First-principles data

When Hf_Ti in silver copper titanium sulfide Ag2Cu2TiS4 (space group I-42m) (on 1 of 4 sublattice sites) is calculated with SevenNet-0 (machine-learned potential), the ΔE_sub is 0.02 eV.
We ran PBEsol on Zn_In in AsInS4 (space group I-4) (on 1 of 5 sublattice sites) and found that its ΔE_sub is 1.06 eV.